AlCo5 in P-62m, neutral V(Co) center (next to 2 Al and 10 Co), 36-atom supercell by DFT (LDA) -> mean density of states in a window of roughly ±0.4 eV centred on EF 1.272 states/eV per atom, degree of spin polarisation around EF -51.21 %, total magnetization of the cell 37.83 Bohr magnetons, maximum site-projected spin moment 1.403 Bohr magnetons
Al3Ru2 in I4/mmm, Ta(Ru) center, substituted fraction x = 1/10 by optB86b-vdW -> mean density of states in a window of roughly ±0.4 eV centred on EF 0.296 states/eV per atom
RuSc6Te2 in P31m by rev-vdW-DF2 -> mean density of states in a window of roughly ±0.4 eV centred on EF 0.981 states/eV per atom
D03 Fe3Ge, Ag(Fe) center (next to 4 Fe and 4 Ge), 16.7% Ag substitution by DFT (LDA) -> mean density of states in a window of roughly ±0.4 eV centred on EF 0.784 states/eV per atom, degree of spin polarisation around EF -25.81 %, total magnetization of the cell 9.425 Bohr magnetons, maximum site-projected spin moment 2.473 Bohr magnetons
AuCo2Si4 in R-3m, Ge(Si) center (10-fold site), substituted fraction x = 1/16 by DFT (LDA) -> mean density of states in a window of roughly ±0.4 eV centred on EF 0.399 states/eV per atom
IrRu5W2 in I4/mmm by SOGGA -> mean density of states in a window of roughly ±0.4 eV centred on EF 0.777 states/eV per atom
phi-AgIn2 in I4/mcm, Ir substituting for In, 1 in 16 by DFT (r2SCAN) -> mean density of states in a window of roughly ±0.4 eV centred on EF 0.371 states/eV per atom
Y3Mg8Ca in P3m1 by DFT (LDA) -> mean density of states in a window of roughly ±0.4 eV centred on EF 1.020 states/eV per atom
HfTiNbN3 in P3m1 by r2SCAN+rVV10 (remark: doubtful: the result may have an error that comes from the set-up or the analysis) -> mean density of states in a window of roughly ±0.4 eV centred on EF 0.394 states/eV per atom
Ti5Nb3C8 in R3m by hybrid DFT (HSE06) -> mean density of states in a window of roughly ±0.4 eV centred on EF 0.204 states/eV per atom
TiRh3 in Pm-3m, Cu substituting for Rh, 4.17% Cu by DFT (PBEsol) -> mean density of states in a window of roughly ±0.4 eV centred on EF 0.865 states/eV per atom
IrThSi3 in I4mm, neutral V(Th) center, 25-atom supercell by r2SCAN+SOC -> mean density of states in a window of roughly ±0.4 eV centred on EF 0.312 states/eV per atom
D022 Pd3Nb in I4/mmm by DFT (LDA) -> mean density of states in a window of roughly ±0.4 eV centred on EF 0.516 states/eV per atom
PdVNb6 in I4/mmm by hybrid DFT (HSE06) -> mean density of states in a window of roughly ±0.4 eV centred on EF 0.779 states/eV per atom
Zr6CoIn2 in P-62m by DFT (PBEsol) -> mean density of states in a window of roughly ±0.4 eV centred on EF 1.121 states/eV per atom
Co11Pd3Ni2 in Pm, neutral Ni vacancy (next to 10 Co, 1 Ni and 1 Pd), 32-atom cell by DFT (PBEsol) -> mean density of states in a window of roughly ±0.4 eV centred on EF 1.001 states/eV per atom, degree of spin polarisation around EF -64.30 %, total magnetization of the cell 41.55 Bohr magnetons, maximum site-projected spin moment 1.858 Bohr magnetons
GaMn6ZrGe5 in P-6m2, Si(Ge) center (site 4 of 4), substituted fraction x = 1/15 by DFT (r2SCAN) -> mean density of states in a window of roughly ±0.4 eV centred on EF 0.437 states/eV per atom, degree of spin polarisation around EF -14.49 %, total magnetization of the cell 38.89 Bohr magnetons, maximum site-projected spin moment 2.541 Bohr magnetons
Co3Si in P6_3/mmc, Nb(Co) center, substituted fraction x = 1/18 by r2SCAN+rVV10 -> mean density of states in a window of roughly ±0.4 eV centred on EF 0.997 states/eV per atom
Sn3Mg4Ba2Sb in P-4m2, Ge(Sb) center, substituted fraction x = 1/4 by BEEF-vdW (remark: doubtful) -> mean density of states in a window of roughly ±0.4 eV centred on EF 0.268 states/eV per atom
GaInNAs in Cm by hybrid DFT (HSE06) -> mean density of states in a window of roughly ±0.4 eV centred on EF 0.077 states/eV per atom
NiRu2B2 in P4/mbm by rMS-RPBEl -> mean density of states in a window of roughly ±0.4 eV centred on EF 0.633 states/eV per atom
In3La10Sb3 in P-62m, neutral In(La) center (14-fold site), 32-atom supercell by DFT (PBEsol) -> mean density of states in a window of roughly ±0.4 eV centred on EF 1.132 states/eV per atom
VMgF6 in R-3, neutral Vac(Mg) center, 32-atom supercell by DFT (r2SCAN) (remark: doubtful: the run may have ended in a false, metastable or unconverged electronic or spin state) -> mean density of states in a window of roughly ±0.4 eV centred on EF 0.232 states/eV per atom
PtSbAs in P2_1/c by hybrid DFT (HSE06) -> mean density of states in a window of roughly ±0.4 eV centred on EF 0.131 states/eV per atom